DFT results

We ran r2SCAN on an O atom (bonded to 3 In and 1 Ga; to 2 In and 1 Ga without the defect; 3.10 Å from the defect) at an O vacancy holding one H (charge -1; as H on metal; the missing O was bonded to 1 In and 2 Ga; nearest metals In at 1.5 Å, Ga at 2.1 Å, Ga at 2.1 Å, In at 3.2 Å and Ga at 3.4 Å) in amorphous In-Ga-O with In:Ga = 2:1 (remark: not checked against measurements; a learned potential made the glass; the structure isn't a minimum in HSE06; it may ionize in a larger cell; metals trap two of the electrons, and in HSE06 such forms are almost never as stable as charge +1; without the cell's charged background, about 0.2 eV higher per unit of positive charge; with the core hole its sign may differ) and found that its initial-state O 1s binding-energy shift (relative to its element's mean in the defect-free film) is 0.09 eV and its initial-state O 1s binding-energy shift (relative to the same atom without the defect) is 0.05 eV.
When an O atom (bonded to 3 In and 1 Zn; 2.56 Å from the defect) at an O vacancy with one H 2.6 Å away (charge -1; as H on metal; the missing O was bonded to 2 In and 2 Zn; the metals nearest to the vacant site are In at 1.6 Å, In at 2.0 Å, Zn at 2.2 Å, Zn at 2.3 Å and Ga at 3.4 Å) in amorphous InGaZnO4 with a low mass density of 5.24 g cm⁻³ is calculated with r2SCAN (remark: not checked against measurements; a learned potential made the glass; metals trap two of the electrons, and in HSE06 such forms are almost never as stable as charge +1; without the cell's charged background, about 0.2 eV higher per unit of positive charge; with the core hole its sign may differ), the initial-state O 1s binding-energy shift (relative to its element's mean in the defect-free film) is -0.25 eV and the initial-state O 1s binding-energy shift (relative to the same atom without the defect) is -0.09 eV.
When an O atom (bonded to 1 In and 2 Ga; 3.82 Å from the defect) at interstitial H (charge +1; as a hydroxyl; nearest metals Ga at 2.4 Å, In at 2.6 Å, In at 2.7 Å, In at 3.0 Å and Ga at 3.1 Å) in amorphous In-Ga-O with In:Ga = 1:2 is calculated with r2SCAN (remark: not checked against measurements; a learned potential made the glass; without the cell's charged background, about 0.2 eV higher per unit of positive charge; with the core hole its sign may differ), the initial-state O 1s binding-energy shift (relative to its element's mean in the defect-free film) is 0.62 eV and the initial-state O 1s binding-energy shift (relative to the same atom without the defect) is 0.11 eV.
We ran r2SCAN on an O atom (bonded to 3 Ga and 1 Zn; to 2 Ga and 1 Zn without the defect; 2.44 Å from the defect) at interstitial H (charge -1; as H on metal; nearest metals Ga at 1.6 Å, Ga at 2.0 Å, Ga at 2.5 Å, Ga at 3.1 Å and Zn at 3.4 Å) in amorphous Ga-Zn-O with Ga:Zn = 2:1 (remark: not checked against measurements; a learned potential made the glass; usually not the lowest form at this charge; without the cell's charged background, about 0.2 eV higher per unit of positive charge; with the core hole its sign may differ) and found that its initial-state O 1s binding-energy shift (relative to its element's mean in the defect-free film) is 0.05 eV and its initial-state O 1s binding-energy shift (relative to the same atom without the defect) is -0.40 eV.
We ran r2SCAN on an O atom (of a hydroxyl; neighbours Zn at 1.91 Å (which has 4 O), Zn at 1.96 Å (4 O); H at 0.984 Å; 0.98 Å from the defect) at interstitial H (charge +1; as a hydroxyl; nearest metals Zn at 2.3 Å, Zn at 2.4 Å, Ga at 2.5 Å, Zn at 2.8 Å and Zn at 3.0 Å) in amorphous Ga-Zn-O with Ga:Zn = 1:2 (remark: not checked against measurements; a learned potential made the glass; without the cell's charged background, about 0.2 eV higher per unit of positive charge; with the core hole its sign may differ) and found that its initial-state O 1s binding-energy shift (relative to its element's mean in the defect-free film) is -0.12 eV and its initial-state O 1s binding-energy shift (relative to the same atom without the defect) is 0.38 eV.
When an O atom (bonded to 3 Ga; 1.55 Å from the defect) at interstitial H (charge -1; as a hydroxyl; nearest metals Ga at 2.5 Å, Zn at 2.5 Å, Ga at 2.5 Å, Ga at 2.5 Å and Ga at 2.7 Å) in amorphous In-Ga-Zn-O (In:Ga:Zn = 1:4:1) is calculated with r2SCAN (remark: not checked against measurements; a learned potential made the glass; metals trap two of the electrons, and in HSE06 such forms are almost never as stable as charge +1; includes a lasting rearrangement of the glass; without the cell's charged background, about 0.2 eV higher per unit of positive charge; with the core hole its sign may differ), the initial-state O 1s binding-energy shift (relative to its element's mean in the defect-free film) is 0.37 eV and the initial-state O 1s binding-energy shift (relative to the same atom without the defect) is 0.12 eV.
When an O atom (bonded to 3 Ga; 3.59 Å from the defect) at interstitial H (charge -1; as a hydroxyl; nearest metals Ga at 2.4 Å, Zn at 2.6 Å, In at 3.0 Å, Ga at 3.1 Å and Ga at 3.5 Å) in amorphous In-Ga-Zn-O (In:Ga:Zn = 1:2:1) is calculated with r2SCAN (remark: not checked against measurements; a learned potential made the glass; it may ionize in a larger cell; metals trap two of the electrons, and in HSE06 such forms are almost never as stable as charge +1; without the cell's charged background, about 0.2 eV higher per unit of positive charge; with the core hole its sign may differ), the initial-state O 1s binding-energy shift (relative to its element's mean in the defect-free film) is 0.67 eV and the initial-state O 1s binding-energy shift (relative to the same atom without the defect) is 0.13 eV.
We ran r2SCAN on an O atom (neighbours Zn at 1.98 Å (which has 4 O), Zn at 1.99 Å (4 O), Zn at 2.00 Å (4 O), In at 2.08 Å (5 O); 2.38 Å from the defect) at an O vacancy (charge +2; the missing O was bonded to 2 In and 2 Zn; nearest metals In at 2.4 Å, Zn at 2.5 Å, Zn at 2.7 Å, In at 2.8 Å and Zn at 2.9 Å) in amorphous In-Zn-O with In:Zn = 1:2 (remark: not checked against measurements; a learned potential made the glass; includes a lasting rearrangement of the glass; without the cell's charged background, about 0.2 eV higher per unit of positive charge; with the core hole its sign may differ) and found that its initial-state O 1s binding-energy shift (relative to its element's mean in the defect-free film) is 0.07 eV and its initial-state O 1s binding-energy shift (relative to the same atom without the defect) is 0.66 eV.
When an O atom (bonded to 2 Ga and 1 Zn; 3.31 Å from the defect) at an O vacancy holding one H (charge +1; as H on metal; the missing O was bonded to 2 Ga and 2 Zn; nearest metals Ga at 1.8 Å, Ga at 2.1 Å, Zn at 2.4 Å, Zn at 2.4 Å and Zn at 3.5 Å) in amorphous Ga-Zn oxide (Ga:Zn = 1:1) is calculated with r2SCAN (remark: not checked against measurements; a learned potential made the glass; without the cell's charged background, about 0.2 eV higher per unit of positive charge; with the core hole its sign may differ), the initial-state O 1s binding-energy shift (relative to its element's mean in the defect-free film) is -0.22 eV and the initial-state O 1s binding-energy shift (relative to the same atom without the defect) is 0.03 eV.
When an O atom (bonded to 2 In and 2 Ga; 2.52 Å from the defect) at an O vacancy holding two H (charge 0; as two H on metals; the missing O was bonded to 1 In and 2 Ga; nearest metals Ga at 2.0 Å, Ga at 2.2 Å, In at 2.7 Å, In at 3.4 Å and In at 3.6 Å) in amorphous In-Ga-Zn oxide (In:Ga:Zn = 3:1:1) is calculated with r2SCAN (remark: not checked against measurements; a learned potential made the glass; with the core hole its sign may differ), the initial-state O 1s binding-energy shift (relative to its element's mean in the defect-free film) is 0.73 eV and the initial-state O 1s binding-energy shift (relative to the same atom without the defect) is 0.39 eV.
When an O atom (bonded to 3 Ga; 2.70 Å from the defect) at an O vacancy holding one H (charge +1; as H on metal; the missing O was bonded to 2 Ga and 1 Zn; nearest metals Ga at 2.0 Å, Ga at 2.0 Å, Zn at 2.6 Å, Ga at 3.1 Å and Ga at 3.3 Å) in amorphous Ga-Zn-O with Ga:Zn = 5:1 is calculated with r2SCAN (remark: not checked against measurements; a learned potential made the glass; without the cell's charged background, about 0.2 eV higher per unit of positive charge; with the core hole its sign may differ), the initial-state O 1s binding-energy shift (relative to its element's mean in the defect-free film) is 0.60 eV and the initial-state O 1s binding-energy shift (relative to the same atom without the defect) is 0.16 eV.
We ran r2SCAN on an O atom (bonded to 2 In and 2 Zn; 3.13 Å from the defect) at an O vacancy (charge 0; the missing O was bonded to 1 Ga and 3 Zn; nearest metals Ga at 1.4 Å, Zn at 1.7 Å, Zn at 1.7 Å, Zn at 2.3 Å and Zn at 3.3 Å) in amorphous In-Ga-Zn-O (In:Ga:Zn = 1:1:2) (remark: not checked against measurements; a learned potential made the glass; with the core hole its sign may differ) and found that its initial-state O 1s binding-energy shift (relative to its element's mean in the defect-free film) is 0.03 eV and its initial-state O 1s binding-energy shift (relative to the same atom without the defect) is -0.05 eV.